DFT results

compound & space group & system & theory & remark & result \\
\hline
tetragonal ordered SrSe$_{0.75}$S$_{0.25}$ & P4/mmm, no. 123 & Sr vacancy (V$_{\mathrm{Sr}}$), 1b (0, 0, 0.5) & r2SCAN+rVV10 with HSE06 band edges & - & unpaired-electron count n$_{unp}$ at a net charge of -1 1; unpaired-electron count n$_{unp}$ at a net charge of -2 0.00 \\
monoclinic AlVO$_{4}$ (aluminum vanadium oxide) & C2/m, no. 12 & Al vacancy (Vac$_{\mathrm{Al}}$) & r2SCAN with HSE06 band edges & further charges may be stable & unpaired-electron count n$_{unp}$ at a net charge of +3 0.00; unpaired-electron count n$_{unp}$ at a net charge of +2 1; unpaired-electron count n$_{unp}$ at a net charge of +1 2; unpaired-electron count n$_{unp}$ at a net charge of -3 0.00 \\
cubic ScF$_{3}$ (scandium fluoride) & Pm$\bar{3}$m, no. 221 & Mg on the Sc site (Mg$_{\mathrm{Sc}}$) & r2SCAN with HSE06 band edges & further charges may be stable & unpaired-electron count n$_{unp}$ at a net charge of 0 1; unpaired-electron count n$_{unp}$ at a net charge of -1 0.00 \\
monoclinic C$_{6}$H$_{4}$N$_{4}$O$_{3}$Zn & P2$_{1}$/c, no. 14 & Cl on the O site (Cl$_{\mathrm{O}}$), crystallographic site 4e, x/a = 0.29, y/b = 0.55, z/c = 0.7 & r2SCAN+rVV10 with HSE06 band edges & - & unpaired-electron count n$_{unp}$ at a net charge of +1 0.00; unpaired-electron count n$_{unp}$ at a net charge of 0 1; unpaired-electron count n$_{unp}$ at a net charge of -1 0.00 \\
orthorhombic ordered Cd$_{0.25}$Zn$_{0.75}$O & Pmn2$_{1}$, no. 31 & N on the O site (N$_{\mathrm{O}}$), 2a (0, 0.16, 0.58) & r2SCAN with HSE06 band edges & - & unpaired-electron count n$_{unp}$ at a net charge of 0 1; unpaired-electron count n$_{unp}$ at a net charge of -1 0.00 \\
2H-WTe$_{2}$ & - & Ta on the W site (Ta$_{\mathrm{W}}$) & r2SCAN+rVV10 with HSE06 band edges & - & unpaired-electron count n$_{unp}$ at a net charge of 0 1; unpaired-electron count n$_{unp}$ at a net charge of -1 0.00 \\
orthorhombic Y$_{3}$ScO$_{6}$ (yttrium scandium oxide) & Cmc2$_{1}$, no. 36 & Mg on the Sc site (Mg$_{\mathrm{Sc}}$) & r2SCAN with HSE06 band edges & - & unpaired-electron count n$_{unp}$ at a net charge of +1 0.00; unpaired-electron count n$_{unp}$ at a net charge of 0 1; unpaired-electron count n$_{unp}$ at a net charge of -1 0.00 \\
W2O3(PO4)2 & Pnma & Nb on W's site, site 4c at 0.2 0.25 0.6 & r2SCAN with HSE06 band edges & - & unpaired-electron count n$_{unp}$ at a net charge of +2 1; unpaired-electron count n$_{unp}$ at a net charge of +1 0.00; unpaired-electron count n$_{unp}$ at a net charge of 0 1; unpaired-electron count n$_{unp}$ at a net charge of -1 0.00 \\
monoclinic ZrS$_{3}$ (zirconium sulfide) & P2$_{1}$/m, no. 11 & P on the S site (P$_{\mathrm{S}}$), crystallographic site 2e, x/a = 0.03, y/b = 0.25, z/c = 0.83 & r2SCAN+rVV10 with HSE06 band edges & - & unpaired-electron count n$_{unp}$ at a net charge of +3 0.00; unpaired-electron count n$_{unp}$ at a net charge of +2 1; unpaired-electron count n$_{unp}$ at a net charge of +1 0.00; unpaired-electron count n$_{unp}$ at a net charge of 0 1; unpaired-electron count n$_{unp}$ at a net charge of -1 0.00 \\
Au2O3 & Fdd2 & O vacancy, site 8a at 0 0 0.06 & r2SCAN with HSE06 band edges & - & unpaired-electron count n$_{unp}$ at a net charge of 0 0.00; unpaired-electron count n$_{unp}$ at a net charge of -1 1 \\
orthorhombic ScInTe$_{3}$ (scandium indium telluride) & Cmc2$_{1}$, no. 36 & antisite Te on the In sublattice (Te$_{\mathrm{In}}$) & r2SCAN+rVV10 with HSE06 band edges & - & unpaired-electron count n$_{unp}$ at a net charge of +1 0.00; unpaired-electron count n$_{unp}$ at a net charge of 0 1; unpaired-electron count n$_{unp}$ at a net charge of -1 0.00 \\
cotunnite HfO$_{2}$ & - & Eu on the Hf site (Eu$_{\mathrm{Hf}}$) & r2SCAN with HSE06 band edges & - & unpaired-electron count n$_{unp}$ at a net charge of 0 5; unpaired-electron count n$_{unp}$ at a net charge of -1 6; unpaired-electron count n$_{unp}$ at a net charge of -2 7 \\
rhombohedral Ca$_{3}$SiO$_{5}$ & - & Li on the Ca site (Li$_{\mathrm{Ca}}$), 9b (0.18, 0.82, 0.55) & r2SCAN with HSE06 band edges & further charges may be stable; The perfect crystal gains by a distortion that a defect or a carrier set off in another calculation, so it is probably unstable at 0 K, and these numbers are for the undistorted form & unpaired-electron count n$_{unp}$ at a net charge of 0 1; unpaired-electron count n$_{unp}$ at a net charge of -1 0.00 \\
zinc-blende GaP & F$\bar{4}$3m, no. 216 & O on the P site (O$_{\mathrm{P}}$) & r2SCAN with HSE06 band edges & - & unpaired-electron count n$_{unp}$ at a net charge of +1 0.00; unpaired-electron count n$_{unp}$ at a net charge of 0 1; unpaired-electron count n$_{unp}$ at a net charge of -1 0.00 \\
triclinic Lu$_{5}$GaS$_{9}$ (lutetium gallium sulfide) & P$\bar{1}$, no. 2 & Mg on the Lu site (Mg$_{\mathrm{Lu}}$), Wyckoff 2i, at 0.25 0.49 0.01 in direct coordinates & r2SCAN with HSE06 band edges & further charges may be stable & unpaired-electron count n$_{unp}$ at a net charge of 0 1; unpaired-electron count n$_{unp}$ at a net charge of -1 0.00 \\
LiBeN & P21/c & Si on N's site & r2SCAN with HSE06 band edges & - & unpaired-electron count n$_{unp}$ at a net charge of +3 0.00; unpaired-electron count n$_{unp}$ at a net charge of +1 0.00; unpaired-electron count n$_{unp}$ at a net charge of 0 1; unpaired-electron count n$_{unp}$ at a net charge of -1 0.00 \\